DFT results

Task: estimate the r2SCAN+rVV10 result for the reaction O-H* + MoO2Cl2 → O-MoO2Cl* + HCl at a full inhibitor layer of acetic acid (bound by AcOH + OH* → C2H3O2* + H2O; 4.5 per nm²), less one molecule per cell, on m-ZrO2(-111) hydroxylated with 4.5 bridging OH nm⁻² (1.33 nm² supercell).
Answer: Bader charge of the reacting H atom at the transition state 0.61 e, Bader charge of the reacting Mo atom at the transition state 2.59 e and Bader charge of the reacting Cl atom at the transition state -0.70 e

Q: What does HSE06 on r2SCAN geometries give for an O atom (bonded to 3 In and 1 Zn; 2.37 Å from the defect) at interstitial H (charge +1; as a hydroxyl; nearest metals In at 2.4 Å, In at 2.5 Å, In at 2.6 Å, In at 2.8 Å and In at 3.3 Å) in amorphous In-Zn oxide (In:Zn = 5:1) (remark: such values missed their lab check; a learned potential made the glass)?
A: The quadrupole coupling C_Q of ¹⁷O is -2.98 MHz.

Q: What does PBE0-D3(BJ)//ωB97X-D3(BJ) give for the gas-phase dissociative ionization e⁻ + NiCl2(cod) → NiCl2 + cod⁺ + 2 e⁻ (cod: 1,5-cyclooctadiene) (remark: not checked against measurements)?
A: The thermochemical threshold energy at 0 K is 9.60 eV.

Task: estimate the PBEsol on r2SCAN geometries result for substitutional Mn solute on the Cd site at a coherent (111) twin boundary in cubic CdTe [F-43m, No. 216] (rotation-type twin, total supercell charge 0) (remark: not checked against measurements).
Answer: segregation energy (on the site nearest the fault plane, negative if bound) -0.001 eV

Task: estimate the ωB97M-V//ωB97X-D3(BJ) result for the post-reactive complex in the gas-phase abstraction reaction of ZrF4 with SiH3 to give ZrF3 and SiH3F (S = 1/2) (remark: not checked against measurements).
Answer: enthalpy at 298 K relative to the separated reactants -16.5 kJ/mol

Task: estimate the r2SCAN+rVV10 result for the band of the twist of CH2 bonded to C and N (the higher in wavenumber of 2 such; 2 modes per cell) at the reacting site after the step O-H* + Hf(NEtMe)4 → O-Hf(NEtMe)3* + HNEtMe on OH/H-terminated Si(100)-(2×1) (one of each per dimer, all OH on the same side of the dimer row) (cell area 1.2 nm²) (remark: the product may have lower forms).
Answer: share of the named motion in the band 60 %

Q: What does ωB97M-V without VV10//ωB97X-D3(BJ) give for gaseous SnH2(tBu) (name: (tert-butyl)dihydridotin) (remark: not checked against measurements)?
A: The mean static electronic polarizability is 14.8 Å³.

Q: What does r2SCAN give for a Ga atom (neighbours O at 1.85, 1.90 and 1.90 Å; nearest metal Zn at 2.89 Å; 1.77 Å from the defect) with the most spin in its sphere at an O vacancy (charge +1; the missing O was bonded to 2 Ga and 2 Zn; nearest metals Ga at 1.8 Å, Ga at 1.8 Å, Zn at 2.3 Å, Zn at 2.4 Å and Zn at 3.5 Å) in amorphous gallium zinc oxide with an atomic Ga:Zn ratio of 1:1 (remark: a learned potential made the glass; this form is never the stable one in HSE06)?
A: The net s spin on the atom (in its PAW sphere) is 0.099 electrons, the net p spin on the atom (in its PAW sphere) is 0.088 electrons and the net d spin on the atom (in its PAW sphere) is 0.011 electrons.

Q: What does ωB97M-V//r2SCAN+rVV10 give for the reaction O-H* + GaMe3 → O-GaMe2* + CH4 (first ligand exchange) on hydroxylated beta-Ga2O3 (010) surface with 5.8 terminal and 5.8 bridging OH groups per square nanometre (1.37 nm² surface cell) (remark: not checked against measurements)?
A: The adsorption energy before reaction (negative if bound) is -1.08 eV, the reaction energy (from the separated reactants to the separated products) is -2.02 eV, the reaction energy (from the separated reactants to the adsorbed products, before desorption) is -2.23 eV and the desorption energy of the gaseous product is 0.22 eV.

Task: estimate the transition-state theory on ωB97M-V//r2SCAN+rVV10 result for an inhibitor layer of imidazole (bound by imidazole → imidazole*) on amorphous SiO2 with 4.1 OH per 100 Å² of surface (surface cell area 1.45 nm², 0.7 molecules nm⁻²) (remark: r2SCAN+rVV10 missed its lab check on layers' densities and losses; one patch of a glass that a learned potential made; the slab has a lower form; this layer may not form).
Answer: log10 of the rate constant of molecular desorption in s⁻¹ (150 °C) 2.9, log10 of the rate constant of molecular desorption in s⁻¹ (250 °C) 5.6, log10 of the rate constant of molecular desorption in s⁻¹ (350 °C) 7.4 and log10 of the rate constant of molecular desorption in s⁻¹ (450 °C) 8.7

Q: What does r2SCAN+rVV10 give for polar orthorhombic Hf0.5Zr0.5O2 (space group 29) with cation-site La at 6.25% and compensating O vacancies on 1.56% of the O sublattice (polar-phase (001) in-plane lattice, ε_∥ = -1%, this phase in its lowest-energy epitaxial orientation, single quasirandom Hf15Zr15La2O63 supercell)?
A: The volume per cation site is 33.71 Å³ and the mean in-plane stress (positive if tensile) is -4.4 GPa.

Task: estimate the PBEsol result for Pca21-phase HfO2 doped with 12.5% Y and 6.25% Si (cation-site basis) and containing 3.12% compensating O vacancies (O-site basis) (stress-free, Hf26Y4Si2O62 SQS supercell, one configuration) (remark: not checked against measurements; the polar phase is strongly distorted).
Answer: mean optical permittivity 4.84

Task: estimate the PBEsol on rescaled r2SCAN geometries result for an isolated [100] wire in vacuum, 0.42 nm in diameter, of orthorhombic NiSi [Pnma, No. 62] (6 atoms/cell, cell formula Ni3Si3, 300 K, I ∥ wire axis) (remark: not checked against measurements; partly reconstructed from the ideal cut).
Answer: ballistic conductance (Fermi level shifted by -0.2 eV) 1.55 G₀, ballistic conductance (Fermi level shifted by -0.1 eV) 0.433 G₀, ballistic conductance (Fermi level shifted by +0.1 eV) 0.800 G₀ and ballistic conductance (Fermi level shifted by +0.2 eV) 1.79 G₀

Task: estimate the rev-vdW-DF2//r2SCAN+rVV10 result for the reaction AsH3(g) + Cl* → AsH2* + HCl(g) (exchange with a surface group; the molecule's H atom bonds to the surface group's Cl atom, and the rest of the molecule stays on the surface) at a surface In atom on InP (001) (2x4 mixed-dimer reconstruction, otherwise clean) (co-adsorbed H on an adjacent P, slab supercell with 2.77 nm² surface area per side) (remark: not checked against measurements).
Answer: adsorption energy before reaction (negative if bound) -0.41 eV, reaction energy (from the separated reactants to the separated products) 0.65 eV, reaction energy (from the separated reactants to the adsorbed products, before desorption) 0.36 eV and desorption energy of the gaseous product 0.29 eV

Q: What does rev-vdW-DF2 give for the reaction Mo((CH3)3CN)2(NH2)* → Mo((CH3)3CN)2(NH)* + H* on Mo/N-terminated β-Mo2N(001) (remark: this method missed its lab check; the program warned about an electronic state)?
A: The activation barrier from the adsorbed reactant is 1.17 eV.

Q: What does r2SCAN+rVV10 give for wurtzite AlN with La on 16.7% of the cation sites ((0001) film at -3% biaxial strain, one quasi-random Al40La8N48 cell) (remark: not checked against measurements)?
A: The longitudinal sound speed along c at open circuit is 9.07 km/s.

Task: estimate the r2SCAN+rVV10//rev-vdW-DF2 result for CC(O)O on the (211) surface of rhodium (remark: the same calculation in rev-vdW-DF2 missed its lab check; the slab's lower magnetic state isn't used).
Answer: formation energy (against CH4(g), H2O(g) and H2(g)) 2.78 eV

Q: What does RPBE give for a defect-free Si-O bonding site near the interface of an a-SiO2 film on a-InGaZnO4 (model 2) (2.1 Å into the amorphous SiO2 from interface 1, total charge 0, reaction: Si-O + a free H atom → Si• + H-O) (remark: one path at one site in one model; an end point may not be fully relaxed; the path dips below its end; not checked against measurements)?
A: The reaction energy (final less initial state) is 0.18 eV.

Task: estimate the ωB97M-V//ωB97X-D3(BJ) result for the gas-phase reaction Ru(cyclo[CHCHCHCHN])(EtCp) + Si(OH)4 → Ru(cyclo[CHCHCHCHN])(OSi(OH)3) + EtCpH (second reactant: a molecular model of a silanol, in a model with no Si-H; surface modeled: silica; EtCpH: 1-ethylcyclopentadiene).
Answer: Eckart tunneling factor at the highest transition state (100 °C) 1, Eckart tunneling factor at the highest transition state (200 °C) 1, Eckart tunneling factor at the highest transition state (300 °C) 1 and Eckart tunneling factor at the highest transition state (400 °C) 1

Task: estimate the r2SCAN result for an O atom (bonded to 3 In and 1 Ga; to 3 In without the defect; 3.20 Å from the defect) at an O vacancy (charge 0; the missing O was bonded to 3 In and 1 Ga; nearest metals Ga at 1.5 Å, In at 1.8 Å, In at 2.4 Å, In at 3.3 Å and Ga at 3.3 Å) in amorphous indium gallium oxide with an atomic In:Ga ratio of 3:1 (remark: not checked against measurements; a learned potential made the glass; with the core hole its sign may differ).
Answer: initial-state O 1s binding-energy shift (relative to its element's mean in the defect-free film) 0.25 eV and initial-state O 1s binding-energy shift (relative to the same atom without the defect) 0.50 eV

Q: What does ωB97M-V//ωB97X-D3(BJ) give for the electron-induced heterolytic cleavage CH3CHF2 → CH3CF2⁺ + H⁻ in the gas phase (parent molecule: 1,1-difluoroethane) (remark: not checked against measurements)?
A: The thermochemical threshold energy at 0 K is 11.12 eV.

Task: estimate the HSE06 result for Mo-site Nb in free-standing 2H-MoS2 single layer (remark: such sites, shapes and spins missed their lab check).
Answer: distance from the Nb atom to its nearest neighbour, S (charge -1) 2.43 Å and Bader charge of the Nb atom (charge -1) 1.71 e

Q: What does rev-vdW-DF2//r2SCAN+rVV10 give for the etch step *Mo + *OH + HCl(g) → *Mo-Cl + H2O(g) (HCl turning OH into H2O; once the site has reacted with 1 HCl) on Mo(110), with half a layer of O in threefold hollows (2×1) (1.12 nm² surface cell) (remark: not checked against measurements; a better way to the gas may need less)?
A: The overall barrier (largest rise from any state to a later one, desorption included) is 0.70 eV.

Q: What does r2SCAN give for cubic Ir [Fm-3m, No. 225] (under uniaxial tension along [111], all other stress components relaxed)?
A: The stiffness of the softest long-wavelength acoustic wave (at 5% tensile strain) is 142.0 GPa and the stiffness of the softest long-wavelength acoustic wave (at 7.5% tensile strain) is 113.2 GPa.